First-principles data

DFT (LDA) run on PtNiSi (F-43m) finished: density of electronic states g(E) within roughly 0.2 eV on either side of the Fermi level = 0.634 states/eV per atom, ⟨v_F⟩ = 6.431 10⁵ m/s
DFT-PBEsol run on Pt3Cu (Cmmm) finished: density of electronic states g(E) within roughly 0.2 eV on either side of the Fermi level = 0.820 states/eV per atom
DFT-PBEsol run on tetragonal YScPb (No. 139) finished: density of electronic states g(E) within roughly 0.2 eV on either side of the Fermi level = 1.334 states/eV per atom
PBE+D3(BJ) run on MgAgB2 (P-6m2), at 6 GPa finished: density of electronic states g(E) within roughly 0.2 eV on either side of the Fermi level = 0.287 states/eV per atom, ⟨v_F⟩ = 7.806 10⁵ m/s
RPBE run on B2 WMo (Pm-3m) finished: density of electronic states g(E) within roughly 0.2 eV on either side of the Fermi level = 0.543 states/eV per atom, ⟨v_F⟩ = 6.005 10⁵ m/s
RPBE run on tetragonal Hg4SSeTe2 (No. 123), in the Cd4SSeTe2 lattice finished: density of electronic states g(E) within roughly 0.2 eV on either side of the Fermi level = 0.519 states/eV per atom
DFT-PBEsol run on trigonal RuIr3Ni2Si3 (No. 156) finished: density of electronic states g(E) within roughly 0.2 eV on either side of the Fermi level = 0.677 states/eV per atom
WC run on Y2RhZn (P4/mmm), -3% biaxial strain in the (001) plane finished: density of electronic states g(E) within roughly 0.2 eV on either side of the Fermi level = 0.669 states/eV per atom, ⟨σ_∥⟩ (tension positive) = -4.000 GPa
optB88-vdW run on monoclinic Pt2SSeTe2 (No. 6), -2% (001) biaxial strain finished: density of electronic states g(E) within roughly 0.2 eV on either side of the Fermi level = 0.295 states/eV per atom, strain-induced change in total energy = 5.896 meV atom⁻¹, ⟨σ_∥⟩ (tension positive) = -2.124 GPa
DFT (LDA) run on hexagonal LaTe (No. 186) (remark: doubtful: it relaxed to a cell whose proportions differ from the given one's by over 8%) finished: density of electronic states g(E) within roughly 0.2 eV on either side of the Fermi level = 1.641 states/eV per atom, ⟨v_F⟩ = 1.918 10⁵ m/s, energy difference ΔE vs. the rock salt (B1) structure = 700.4 meV atom⁻¹
DFT (r2SCAN) run on CsCl-type ScCd, P = 1 GPa finished: density of electronic states g(E) within roughly 0.2 eV on either side of the Fermi level = 0.829 states/eV per atom, ⟨v_F⟩ = 4.164 10⁵ m/s, Hill shear modulus = 37.79 GPa, Young's modulus (Voigt–Reuss–Hill average) = 97.63 GPa, elastic constant C11 = 99.66 GPa, elastic constant C12 = 67.35 GPa
DFT-PBE run on orthorhombic Fe2Co3Ni3 (No. 47), +4.5% (001) biaxial strain finished: density of electronic states g(E) within roughly 0.2 eV on either side of the Fermi level = 0.828 states/eV per atom, spin polarisation near the Fermi level = -56.85 %, maximum spin magnetic moment on a single atom = 2.698 Bohr magnetons
DFT-PBEsol run on trigonal TiTaN2 (No. 156), +2.4% (0001) biaxial strain, out-of-plane dimension fixed finished: density of electronic states g(E) within roughly 0.2 eV on either side of the Fermi level = 0.692 states/eV per atom, ⟨v_F⟩ = 2.802 10⁵ m/s, strain-induced change in total energy = 18.20 meV atom⁻¹, ⟨σ_∥⟩ (tension positive) = 9.992 GPa
optB88-vdW run on orthorhombic VW3 (No. 65), +2.4% (010) biaxial strain finished: density of electronic states g(E) within roughly 0.2 eV on either side of the Fermi level = 0.498 states/eV per atom, ⟨v_F⟩ = 5.931 10⁵ m/s, strain-induced change in total energy = 21.53 meV atom⁻¹, ⟨σ_∥⟩ (tension positive) = 9.195 GPa
PW91 run on tetragonal TlCu4Se3 (No. 123) finished: density of electronic states g(E) within roughly 0.2 eV on either side of the Fermi level = 0.381 states/eV per atom
PBE+D3(BJ) run on SnSTe (R3m), at 2 GPa finished: density of electronic states g(E) within roughly 0.2 eV on either side of the Fermi level = 0.605 states/eV per atom, ⟨v_F⟩ = 6.545 10⁵ m/s
DFT (LDA) run on ZnGeAs2 (R3m), +1.8% shear strain between [1-100] and [0001] (remark: doubtful: the k-mesh, or the interpolation on it, may be too coarse) finished: density of electronic states g(E) within roughly 0.2 eV on either side of the Fermi level = 0.167 states/eV per atom, ⟨v_F⟩ = 4.713 10⁵ m/s
rSCAN run on tetragonal MgPd6Au (No. 123) finished: density of electronic states g(E) within roughly 0.2 eV on either side of the Fermi level = 0.949 states/eV per atom
DFT (LDA) run on CdSnSe2 (P4mm) finished: density of electronic states g(E) within roughly 0.2 eV on either side of the Fermi level = 0.246 states/eV per atom, ⟨v_F⟩ = 4.192 10⁵ m/s
PW91 run on CaAg (Cmcm) finished: density of electronic states g(E) within roughly 0.2 eV on either side of the Fermi level = 0.588 states/eV per atom, ⟨v_F⟩ = 5.544 10⁵ m/s
DFT-PBEsol run on tetragonal Sr2CoVO6 (No. 123), P = 16 GPa finished: density of electronic states g(E) within roughly 0.2 eV on either side of the Fermi level = 0.388 states/eV per atom, spin polarisation near the Fermi level = -65.88 %
GFN1-xTB (tight binding) run on cubic Si7C (No. 215), sheared by +3.6% between the [110] and [001] axes finished: density of electronic states g(E) within roughly 0.2 eV on either side of the Fermi level = 0.152 states/eV per atom, strain-induced change in total energy = 5.094 meV atom⁻¹, stress in shear = 2.355 GPa
DFT-PBE run on Cu3Ti-type Cu3Sn, +1.2% (001) biaxial strain finished: density of electronic states g(E) within roughly 0.2 eV on either side of the Fermi level = 0.264 states/eV per atom
PBE+D4 run on Al2NAs (P3m1) (remark: doubtful: the k-mesh, or the interpolation on it, may be too coarse) finished: density of electronic states g(E) within roughly 0.2 eV on either side of the Fermi level = 0.248 states/eV per atom